We ran r²SCAN+rVV10 on Sc$_3$Hf$_5$N$_8$ (R-3m) and found that its r2SCAN+rVV10 work of adhesion to MgO(001) is 0.72 J/m².
We ran r²SCAN+rVV10 with HSE06 band edges on the MgO (100)/Rh$_2$S$_3$ (100) interface and found that its VBO (MgO relative to Rh$_2$S$_3$) is -1.87 eV and its CBO (MgO relative to Rh$_2$S$_3$) is 3.68 eV.
We ran r²SCAN+rVV10 on PtSi (011) on top of SnO$_2$ (101) (remark: this method failed a lab check: work of separation) and found that its ideal work of separation is 2.09 J/m².
We ran r²SCAN+rVV10 on Ta$_5$N$_6$ (0001) on top of GaSb (111)B, lattice match 2 and found that its minimum distance across the interface d$_{min}$ is 2.36 Å and its interface dipole is -0.289 eV.
When Si$_3$Ge (210) [diamond structure (310)] on top of TcP$_3$ (100) is calculated with r²SCAN+rVV10, the ideal work of separation is 1.90 J/m², the minimum distance across the interface d$_{min}$ is 2.24 Å and the interface dipole is -0.231 eV.
When AlInAs$_2$ (100) [zincblende (110)] on top of Cu$_2$SiS$_3$ (010) is calculated with r²SCAN+rVV10, the ideal work of separation is 0.614 J/m², the minimum distance across the interface d$_{min}$ is 2.30 Å and the interface dipole is -0.402 eV.
When the (110) surface of AlOF (aluminum oxyfluoride) (Pnma) is calculated with r²SCAN, the surface formation energy is 1.28 J/m².
When YZn (100) on top of CoPt (100) is calculated with r²SCAN+rVV10, the ideal work of separation is 4.83 J/m², the minimum distance across the interface d$_{min}$ is 2.71 Å and the work function of YZn minus that of CoPt is -1.61 eV.
We ran r²SCAN+rVV10 with HSE06 band edges on P42/mnm RuIn3(101) on F-43m InP(110) and found that its VBO (RuIn$_3$ relative to InP) is 0.580 eV and its CBO (RuIn$_3$ relative to InP) is -0.243 eV.
We ran r²SCAN on Ag on InP(110) and found that its areal energy density of the interface is 0.813 J/m².
We ran r²SCAN+rVV10 with HSE06 band edges on the AgBr (100)/SrHfO$_3$ (101) interface, lattice match 2 and found that its VBO (AgBr relative to SrHfO$_3$) is 1.85 eV and its CBO (AgBr relative to SrHfO$_3$) is -1.95 eV.
We ran r²SCAN+rVV10 with HSE06 band edges on a HfSSe/PdSe$_2$ heterobilayer and found that its CBO (HfSSe relative to PdSe$_2$) is -1.04 eV.
We ran r²SCAN+rVV10 on Al (110) on top of CaMoO$_4$ (112) and found that its minimum distance across the interface d$_{min}$ is 1.82 Å and its interface dipole is 0.123 eV.
We ran r²SCAN+rVV10 with HSE06 band edges on the PbSe (110)/Sr$_2$GeSe$_4$ (100) interface and found that its VBO (PbSe relative to Sr$_2$GeSe$_4$) is 1.40 eV and its CBO (PbSe relative to Sr$_2$GeSe$_4$) is -0.919 eV.
We ran r²SCAN+rVV10 on V$_2$B$_3$ (010) on top of Cu (110), lattice match 4 and found that its ideal work of separation is 3.85 J/m², its minimum distance across the interface d$_{min}$ is 2.11 Å and its work function of V$_2$B$_3$ minus that of Cu is -0.404 eV.
When Ta$_2$AlC (0001) on top of SrGa$_4$ (101) is calculated with r²SCAN+rVV10, the ideal work of separation is 3.49 J/m², the minimum distance across the interface d$_{min}$ is 2.68 Å and the work function of Ta$_2$AlC minus that of SrGa$_4$ is 0.557 eV.